Calculated properties

According to DFT (LDA), neutral interstitial N in tetragonal Ag₆Cu (space group I4/mmm) (35-atom cell, Cu-rich growth conditions) (remark: doubtful: it includes the strain energy of another functional's geometry) has a ΔE_f of 1.24 eV.

According to DFT-PBEsol, a neutral Cr-on-Ti antisite (site 1 of 2) in Ti3CrN4 (space group Pmmm) (32-atom cell, from the pure elements) has a ΔE_f of 2.78 eV.

According to hybrid DFT (HSE06), a neutral La interstitial in CaLa2CSn (space group P4/mmm) (30-atom cell, from the pure elements) (remark: doubtful: it includes the strain energy of another functional's geometry) has a ΔE_f of 4.06 eV.

At the vdW-DF level, neutral interstitial Li in orthorhombic ordered WS₀.₅Se₁.₅ (space group Imm2) (24-atom supercell, elemental reference states) (remark: doubtful: it includes the strain energy of another functional's geometry) shows a ΔE_f of -0.01 eV.

According to hybrid DFT (HSE06), a neutral vacancy on the Au sublattice (next to 1 Ag, 5 Au, 3 In and 1 Sb) in monoclinic Au₆AgIn₂Sb (space group Cm) (30-atom supercell, elemental reference states) (remark: doubtful: it includes the strain energy of another functional's geometry) has a ΔE_f of 0.42 eV.

According to DFT (r2SCAN), a neutral Se vacancy in CsMgAgSe2 (space group C2/m) (30-atom cell, from the pure elements) has a ΔE_f of 3.06 eV.

At the DFT-PBEsol level, a neutral P self-interstitial in monoclinic In₃Al₅PAs₇ (space group Cm) (48-atom supercell, elemental reference states) shows a ΔE_f of 2.24 eV.

At the r2SCAN+D3(BJ)-ATM level, a neutral vacancy on the Au sublattice (site 2 of 2) in monoclinic AuBiO₂ (space group C2/m) (32-atom supercell, elemental reference states) (remark: doubtful: it includes the strain energy of another functional's geometry) shows a ΔE_f of 0.99 eV.

At the r2SCAN-L level, a neutral C interstitial in Nb2Pd9Sb (space group P4/mmm) (24-atom cell, from the pure elements) (remark: doubtful: it includes the strain energy of another functional's geometry) shows a ΔE_f of 1.65 eV.

At the DFT-PBEsol level, a neutral vacancy on the In sublattice (site 2 of 4) in monoclinic In₄Al₃AsSb₆ (space group Cm) (42-atom supercell, elemental reference states) (remark: doubtful) shows a ΔE_f of 1.99 eV.

According to SevenNet-0+D3(BJ) (machine-learned potential), a neutral vacancy on the Cd sublattice (site 2 of 3) in trigonal Cd₇HgS₂Se₆ (space group P3m1) (32-atom supercell, elemental reference states) has a ΔE_f of 2.53 eV.

According to hybrid DFT (HSE06), a neutral vacancy on the Ni sublattice in cubic MgScNi₄ (space group F4̄3m) (24-atom supercell, elemental reference states) (remark: doubtful: it includes the strain energy of another functional's geometry) has a ΔE_f of 1.71 eV.

According to AM05, neutral antisite Pt on the Sc sublattice in hexagonal ScPt₃Al₂ (space group P6₃/mmc) (48-atom supercell, elemental reference states) (remark: doubtful: it includes the strain energy of another functional's geometry) has a ΔE_f of 3.13 eV.

According to HSE06+D3(BJ), a neutral Bi vacancy (site 1 of 2) in BiTe2 (space group C2/m) (36-atom cell, Te-rich) (remark: doubtful: it includes the strain energy of another functional's geometry) has a ΔE_f of 1.91 eV.

At the vdW-DF2 level, neutral antisite Ni on the Ti sublattice in monoclinic TiNi₃Si₄ (space group Pm) (32-atom supercell, elemental reference states) (remark: doubtful: it includes the strain energy of another functional's geometry) shows a ΔE_f of -0.66 eV.

At the SevenNet-0 (machine-learned potential) level, a neutral Sb-on-Ir antisite (next to 6 La and 3 Sb) in LaIrSb (space group P31m) (27-atom cell, from the pure elements) shows a ΔE_f of 0.34 eV.

According to hybrid DFT (HSE06), neutral antisite Mo on the Ag sublattice in orthorhombic Mo₄Pt₃Ag (space group Cmm2) (32-atom supercell, elemental reference states) (remark: doubtful: it includes the strain energy of another functional's geometry) has a ΔE_f of -1.50 eV.

At the MS-B86bl level, a neutral Ni vacancy (13-fold site) in Ni6BSi2 (space group P31m) (27-atom cell, from the pure elements) (remark: doubtful: it includes the strain energy of another functional's geometry) shows a ΔE_f of 1.22 eV.

At the hybrid DFT (HSE06) level, a neutral Ar interstitial in Ba2Au5Ge3 (space group P-4m2) (30-atom cell, from the pure elements) (remark: doubtful: it includes the strain energy of another functional's geometry) shows a ΔE_f of 3.92 eV.

At the PET-MAD-S 1.6 (machine-learned potential) level, a neutral vacancy on the Pb sublattice in monoclinic K₂PbZrTe₄ (space group P2/m) (32-atom supercell, elemental reference states) shows a ΔE_f of 2.22 eV.

At the optB88-vdW level, a neutral vacancy on the Mg sublattice (next to 10 Mg and 2 Y) in rhombohedral Mg₅Y (space group R32) (24-atom cell, Mg-rich growth conditions) (remark: doubtful: it includes the strain energy of another functional's geometry) shows a ΔE_f of 0.86 eV.

At the DFT (r2SCAN) level, neutral interstitial N in tetragonal Ti₂Ir₉Ni (space group P4/mmm) (48-atom supercell, elemental reference states) shows a ΔE_f of 1.40 eV.

At the hybrid DFT (HSE06) level, neutral antisite In on the Ru sublattice in tetragonal LaRuIn₅ (space group P4/mmm) (28-atom supercell, elemental reference states) (remark: doubtful: it includes the strain energy of another functional's geometry) shows a ΔE_f of 1.15 eV.

At the hybrid DFT (HSE06) level, a neutral Ni vacancy (6-fold site) in Ti6Ni7 (space group R-3m) (52-atom cell, Ti-rich) (remark: doubtful: it includes the strain energy of another functional's geometry) shows a ΔE_f of 1.71 eV.

According to hybrid DFT (HSE06), a neutral Sn interstitial in Sn8Ge7Si (space group P3m1) (48-atom cell, from the pure elements) (remark: doubtful: it includes the strain energy of another functional's geometry) has a ΔE_f of 2.31 eV.

According to hybrid DFT (HSE06), neutral antisite Ge on the C sublattice in hexagonal Lu₅Ge₃C (space group P6₃/mcm) (36-atom supercell, elemental reference states) (remark: doubtful: it includes the strain energy of another functional's geometry) has a ΔE_f of 0.25 eV.

At the DFT-PBEsol level, a neutral In vacancy (site 2 of 8) in In8P5Sb3 (space group Cm) (32-atom cell, from the pure elements) (remark: doubtful) shows a ΔE_f of 1.54 eV.

According to r2SCAN+D4, a neutral vacancy on the Se sublattice (site 2 of 2) in trigonal Cd₆SSe₅ (space group P31m) (36-atom supercell, elemental reference states) (remark: doubtful: it includes the strain energy of another functional's geometry) has a ΔE_f of 3.31 eV.

According to vdW-DF3-opt2, a neutral Bi vacancy (site 2 of 2) in Bi2Se3 (space group P-1) (30-atom cell, Bi-rich) (remark: doubtful: it includes the strain energy of another functional's geometry) has a ΔE_f of 3.81 eV.

According to hybrid DFT (HSE06), a neutral Au self-interstitial in tetragonal SrAuF₄ (space group I4/mcm) (24-atom supercell, elemental reference states) (remark: doubtful: it includes the strain energy of another functional's geometry) has a ΔE_f of 0.71 eV.

According to rVV10, a neutral vacancy on the Ta sublattice (site 1 of 2) in trigonal Ta₂MoSe₄Te₂ (space group P3m1) (36-atom supercell, elemental reference states) (remark: doubtful: the cells may differ in a second way, such as a distortion that only some of them made, so their differences needn't come from the stated change) has a ΔE_f of 3.36 eV.

At the DFT (r2SCAN) level, a neutral Cu interstitial in CdTiTeO6 (space group P312) (27-atom cell, from the pure elements) shows a ΔE_f of 1.76 eV.